Simulation summary

Task: estimate the r²SCAN result for trigonal Zr8Al32C32O (P3m1, trigonal) (without spin polarization).
Answer: formation energy -0.38 eV/atom

Q: What does r²SCAN give for Pt11ZnGe24 (P2/m)?
A: The formation energy is -0.28 eV/atom.

Q: What does r²SCAN+rVV10 give for triclinic SrCa3Ni (P-1, triclinic)?
A: The formation energy is 0.00 eV/atom.

Task: estimate the vdW-DF-cx result for orthorhombic TaTe3 (Cmcm, orthorhombic).
Answer: formation energy -0.30 eV/atom

Q: What does r²SCAN give for rhombohedral Ti8ON3 (R-3m, rhombohedral) (without spin polarization)?
A: The formation energy is -1.49 eV/atom.

Task: estimate the HSE result for orthorhombic LiNiAsO4 (Imma, orthorhombic).
Answer: formation energy -1.63 eV/atom

Task: estimate the HSE result for orthorhombic Cd2ZnSe3 (Imm2, orthorhombic).
Answer: formation energy -0.79 eV/atom

Task: estimate the HSE result for Na2ZnSiO4 (Pc).
Answer: formation energy -2.23 eV/atom

Task: estimate the r²SCAN result for K2ZnGeTe4 (I-42m).
Answer: formation energy -0.72 eV/atom

Task: estimate the r²SCAN result for orthorhombic YSeF (Cmcm, orthorhombic).
Answer: formation energy -3.20 eV/atom

Q: What does r²SCAN give for Pt2Au13 (P-1)?
A: The formation energy is 0.01 eV/atom.

Task: estimate the HSE06+D3 result for HfSe2S (P21/m).
Answer: formation energy -1.30 eV/atom

Task: estimate the rev-vdW-DF2 result for trigonal LiHf3Se6 (P-3m1, trigonal).
Answer: formation energy -1.34 eV/atom

Task: estimate the r²SCAN+rVV10 result for cubic Ca6Sn2O (Fm-3m, cubic).
Answer: formation energy -1.26 eV/atom

Q: What does HSEsol give for AgZn2BO4 (I-42m)?
A: The formation energy is -1.61 eV/atom.

Task: estimate the r²SCAN result for monoclinic Ca7Cu16MoS16 (C2/m, monoclinic).
Answer: formation energy -0.96 eV/atom